We ran HSE06 hybrid DFT on TiN(001)/a-ZrO2/TiN(001) stack with 5.2 excess O nm⁻² and an interstitial N (at interface 1, 0.9 Å away from the last atomic plane of the electrode, 8.6×10¹³ cm⁻²) (remark: one site in one model; not checked against measurements) and found that its formation energy with E_F at the electrode Fermi level, relative to N2 molecules is 1.84 eV. We ran r2SCAN on HSE06 geometries on a Ru_Sn center in rutile tin dioxide (charge +1, spin 3/2, about D2h symmetry, nucleus: Ru with 6 O at 1.95 to 1.98 Å, part of the defect and with the most spin) (remark: transition-metal guests' couplings missed their lab check; the orbital term is left out, and may be large) and found that its A_iso(¹⁰¹Ru) is 63.0 MHz and its dipolar hyperfine coupling T of ruthenium-101 (A∥ = a_iso + 2T) is -1.16 MHz.